Simulation summary

Crystal; Space group; System; Theory; Remark; Result
AuAl2; Fm-3m; freestanding [100]-oriented nanowire, 0.48 nm in diameter,, 6 atoms per repeat, as Al4Au2; PBEsol on rescaled r2SCAN geometries; not checked against measurements; "energy ΔE above the bulk crystalline phase (T = 0 K) 1.393 eV atom⁻¹; surface excess energy based on nominal area at 0 K 1.48 J/m^2"
PtSi; Pnma; freestanding [010]-oriented nanowire, 1.35 nm in diameter,, 34 atoms per repeat, as Pt17Si17; PBEsol on rescaled r2SCAN geometries; not checked against measurements; "energy ΔE above the bulk crystalline phase (T = 0 K) 0.523 eV atom⁻¹; surface excess energy based on nominal area at 0 K 1.88 J/m^2"
Ti; P63/mmc; free-standing (0001) nanofilm (thickness 0.46 nm), 2 atomic layers; r2SCAN meta-GGA; "not checked against measurements; magnetic here, unlike the bulk, perhaps spuriously"; "energy ΔE above the bulk crystalline phase (T = 0 K) 0.842 eV atom⁻¹; surface excess energy based on nominal area at 0 K 1.81 J/m^2"
OsSi; Pm-3m; free-standing 0.62 nm thick (110) film, 3 atomic layers; r2SCAN meta-GGA; not checked against measurements; "energy ΔE above the bulk crystalline phase (T = 0 K) 0.494 eV atom⁻¹; surface excess energy based on nominal area at 0 K 1.94 J/m^2"
ZrSi2; Cmcm; free-standing (010) nanofilm (thickness 3.96 nm), 26 atomic layers, both faces Si-terminated and cut 2.14 Å above the next Zr layer; PBEsol on rescaled r2SCAN geometries; not checked against measurements; "formation energy per atom relative to the bulk compound at 0 K (chemical potential of excess atoms taken from silicon in the diamond structure) 0.098 eV atom⁻¹; excess energy normalized by nominal surface area (T = 0 K, extra atoms referred to diamond-phase Si) 1.89 J/m^2"
RhSi; P213; freestanding [111]-oriented nanowire, 1.3 nm in diameter,, 84 atoms per repeat, as Rh42Si42; RPBE on rescaled r2SCAN geometries; "not checked against measurements; partly reconstructed from the ideal cut"; "energy ΔE above the bulk crystalline phase (T = 0 K) 0.418 eV atom⁻¹; surface excess energy based on nominal area at 0 K 1.66 J/m^2"
TaC; Fm-3m; free-standing (111) nanofilm (thickness 1.93 nm), 15 atomic layers, both faces Ta-terminated; r2SCAN meta-GGA; not checked against measurements; "per-atom excess energy E_exc vs. bulk (0 K, extra atoms vs. Ta metal) 0.144 eV atom⁻¹; 0 K surface excess energy per nominal area with a metallic Ta reservoir for off-stoichiometric atoms 2.00 J/m^2"
Al3Hf; I4/mmm; free-standing 0.45 nm thick (101) film, D022 structure, 5 atomic layers, both faces Al-terminated and cut 0.90 Å above the next Al layer; PBEsol on rescaled r2SCAN geometries; not checked against measurements; "per-atom excess energy E_exc vs. bulk (0 K, extra atoms vs. Al metal) 0.801 eV atom⁻¹; 0 K surface excess energy per nominal area with a metallic Al reservoir for off-stoichiometric atoms 1.70 J/m^2"
OsAl; Pm-3m; free-standing (110) nanofilm (thickness 2.97 nm), 14 atomic layers; PBEsol on rescaled r2SCAN geometries; not checked against measurements; "energy ΔE above the bulk crystalline phase (T = 0 K) 0.153 eV atom⁻¹; surface excess energy based on nominal area at 0 K 2.71 J/m^2"
Nb3Al; Pm-3n; free-standing (111) nanofilm (thickness 0.49 nm), 7 atomic layers, both faces Al-terminated; r2SCAN meta-GGA; not checked against measurements; "per-atom excess energy E_exc vs. bulk (0 K, extra atoms vs. Al metal) 0.913 eV atom⁻¹; 0 K surface excess energy per nominal area with a metallic Al reservoir for off-stoichiometric atoms 2.03 J/m^2"
HfSi2; Cmcm; free-standing (001) nanofilm (thickness 0.55 nm), 3 atomic layers; r2SCAN meta-GGA; not checked against measurements; "energy ΔE above the bulk crystalline phase (T = 0 K) 0.642 eV atom⁻¹; surface excess energy based on nominal area at 0 K 1.74 J/m^2"
Ni; Fm-3m; freestanding [100]-oriented nanowire, 0.73 nm in diameter,, 14 atoms per repeat; r2SCAN on rescaled PBEsol geometries; not checked against measurements; "energy ΔE above the bulk crystalline phase (T = 0 K) 0.989 eV atom⁻¹; surface excess energy based on nominal area at 0 K 2.77 J/m^2"
HfN; Fm-3m; free-standing 0.45 nm thick (100) film, 2 atomic layers; PBEsol on rescaled r2SCAN geometries; not checked against measurements; "energy ΔE above the bulk crystalline phase (T = 0 K) 0.555 eV atom⁻¹; surface excess energy based on nominal area at 0 K 1.77 J/m^2"
Pd2Al3; P-3m1; freestanding [0001]-oriented nanowire, 0.97 nm in diameter,, 24 atoms per repeat, as Al14Pd10; PBEsol on rescaled r2SCAN geometries; not checked against measurements; "per-atom excess energy E_exc vs. bulk (0 K, extra atoms vs. Pd metal) 0.636 eV atom⁻¹; 0 K surface excess energy per nominal area with a metallic Pd reservoir for off-stoichiometric atoms 1.56 J/m^2"
PtAl2; Fm-3m; free-standing 1.88 nm thick (110) film, 9 atomic layers; RPBE on rescaled r2SCAN geometries; not checked against measurements; "energy ΔE above the bulk crystalline phase (T = 0 K) 0.141 eV atom⁻¹; surface excess energy based on nominal area at 0 K 1.21 J/m^2"
Ta2N; P-3m1; free-standing (0001) nanofilm (thickness 2.45 nm), 15 atomic layers, both faces Ta-terminated and cut 1.26 Å above the next N layer; RPBE on rescaled r2SCAN geometries; not checked against measurements; "energy ΔE above the bulk crystalline phase (T = 0 K) 0.193 eV atom⁻¹; surface excess energy based on nominal area at 0 K 2.78 J/m^2"
Co; Fm-3m; free-standing (110) nanofilm (thickness 1.84 nm), 15 atomic layers; RPBE on rescaled PBEsol geometries; not checked against measurements; "energy ΔE above the bulk crystalline phase (T = 0 K) 0.161 eV atom⁻¹; surface excess energy based on nominal area at 0 K 2.17 J/m^2"
Mo3Al; Pm-3n; free-standing (100) nanofilm (thickness 1.42 nm), 11 atomic layers, both faces Al/Mo-terminated; PBEsol on rescaled r2SCAN geometries; not checked against measurements; "per-atom excess energy E_exc vs. bulk (0 K, extra atoms vs. Al metal) 0.372 eV atom⁻¹; 0 K surface excess energy per nominal area with a metallic Al reservoir for off-stoichiometric atoms 2.83 J/m^2"
TiSi2; Cmcm; free-standing (001) nanofilm (thickness 0.71 nm), 4 atomic layers; r2SCAN meta-GGA; not checked against measurements; "energy ΔE above the bulk crystalline phase (T = 0 K) 0.426 eV atom⁻¹; surface excess energy based on nominal area at 0 K 1.72 J/m^2"
Al3Zr; I4/mmm; free-standing (001) nanofilm (thickness 1.94 nm), D023 structure, 13 atomic layers, both faces Al-terminated and cut 2.14 Å above the next Al/Zr layer; PBEsol on rescaled r2SCAN geometries; not checked against measurements; "per-atom excess energy E_exc vs. bulk (0 K, extra atoms vs. Al metal) 0.158 eV atom⁻¹; 0 K surface excess energy per nominal area with a metallic Al reservoir for off-stoichiometric atoms 1.43 J/m^2"
Pt2Al3; P-3m1; freestanding [2-1-10]-oriented nanowire, 0.76 nm in diameter,, 12 atoms per repeat, as Al7Pt5; PBEsol on rescaled r2SCAN geometries; not checked against measurements; "per-atom excess energy E_exc vs. bulk (0 K, extra atoms vs. Pt metal) 1.058 eV atom⁻¹; 0 K surface excess energy per nominal area with a metallic Pt reservoir for off-stoichiometric atoms 2.03 J/m^2"
Al2Sc; Fd-3m; free-standing (110) nanofilm (thickness 1.16 nm), 9 atomic layers, both faces Al-terminated; r2SCAN meta-GGA; not checked against measurements; "per-atom excess energy E_exc vs. bulk (0 K, extra atoms vs. Al metal) 0.279 eV atom⁻¹; 0 K surface excess energy per nominal area with a metallic Al reservoir for off-stoichiometric atoms 1.44 J/m^2"
W2N; I41/amd; free-standing (101) nanofilm (thickness 0.75 nm), 12 atomic layers, both faces W-terminated and cut 0.94 Å above the next N/W layer; RPBE on rescaled r2SCAN geometries; not checked against measurements; "energy ΔE above the bulk crystalline phase (T = 0 K) 0.568 eV atom⁻¹; surface excess energy based on nominal area at 0 K 2.79 J/m^2"
VSi2; P6222; freestanding [0001]-oriented nanowire, 0.82 nm in diameter,, 27 atoms per repeat, as V9Si18; RPBE on rescaled r2SCAN geometries; not checked against measurements; "energy ΔE above the bulk crystalline phase (T = 0 K) 0.760 eV atom⁻¹; surface excess energy based on nominal area at 0 K 1.96 J/m^2"